Simulation summary

Compound & Space group & Theory & Result \\
\hline
Ir$_3$BSb & P2$_1$/m & r²SCAN+rVV10 & density ρ 15.43 g cm⁻³; energy above the convex hull of competing phases 312 meV/atom; energy of cohesion 6.31 eV per atom; N(E$_F$) 0.51 per eV per atom \\
La$_2$HfO$_4$ & P3m1 & DFT-r2SCAN & density ρ 7.09 g cm⁻³; energy above the convex hull of competing phases 66 meV/atom; energy of cohesion 7.07 eV per atom; N(E$_F$) 0.10 per eV per atom \\
MgMoO$_4$ & P$\bar{1}$ & DFT-r2SCAN & density ρ 4.68 g cm⁻³; energy of cohesion 5.60 eV per atom \\
InTa$_3$N$_6$ & Ia$\bar{3}$ & DFT-r2SCAN & density ρ 10.21 g cm⁻³; energy above the convex hull of competing phases 75 meV/atom; energy of cohesion 6.46 eV per atom \\